[r²SCAN+rVV10] Ca5GaCl5 [C2/m]: hole effective mass along b = 0.51 m_0, hole effective mass at 13° from the normal to the bc plane = 1.3 m_0, hole mass 13° off the c-axis = 4.7 m_0
[r²SCAN+rVV10] Ba5Cd2Sb5F [No. 63]: σ_abs/V for a small spherical nanoparticle in water at λ = 400–700 nm = 7.6 μm²/μm³, σ_abs/V for a small spherical nanoparticle in water at λ = 700–1350 nm = 1.0 μm²/μm³
[r²SCAN+rVV10] La2N [No. 164]: shortest La–N distance = 2.56 Å
[r2SCAN] TiCu2Si2 [No. 139] (remark: metallic, and in good metals electrons carry most of the heat): Pugh's ratio B/G = 2.61, longitudinal sound velocity v_L = 6.32 km s⁻¹, shear sound velocity = 3.18 km s⁻¹, v_m = 3.57 km s⁻¹, Debye temperature (Θ_D) = 447 K, κ_ph,min = 1.2 W/(m K)
[r2SCAN] Nb2Co2Pd [No. 127]: average volume of niobium atoms by Bader partitioning = 13.2 Å3, average volume of cobalt atoms by Bader partitioning = 13.4 Å3, average volume of palladium atoms by Bader partitioning = 18.0 Å3
[r2SCAN] Zr2IrGa [No. 11]: σ_abs/V for a small spherical nanoparticle in water at λ = 400–700 nm = 14 μm²/μm³, σ_abs/V for a small spherical nanoparticle in water at λ = 700–1350 nm = 4.9 μm²/μm³
[HSE06] Tl3Fe2Br8 [No. 1]: calculated E_g^dir = 1.72 eV, calculated energy gap including spin-orbit interaction = 1.68 eV
[r2SCAN] CuZn2 [Pnma]: absorptive part of the interband relative permittivity at 3 eV = 20, absorptive part of the interband relative permittivity at 5 eV = 4.2
[r2SCAN] ScPd4In3 [No. 139]: elastic constant C11 = 203 GPa, elastic constant C12 = 73.9 GPa, elastic constant C13 = 120 GPa, elastic constant C33 = 159 GPa, elastic constant C44 = 67.5 GPa, elastic constant C66 = 21.6 GPa
[r2SCAN] ErMn2Ge2 [No. 139]: elastic constant C11 = 153 GPa, elastic constant C12 = 53.6 GPa, elastic constant C13 = 52.1 GPa, elastic constant C33 = 162 GPa, elastic constant C44 = 47.2 GPa, elastic constant C66 = 48.5 GPa
[r2SCAN] La2Ni4RhGe3 [No. 115]: electronic DOS at the Fermi energy = 0.83 per eV per atom
[r2SCAN] Gd2HfN3 [No. 164]: absorptive part of the interband relative permittivity at 3 eV = 4.1, absorptive part of the interband relative permittivity at 5 eV = 5.0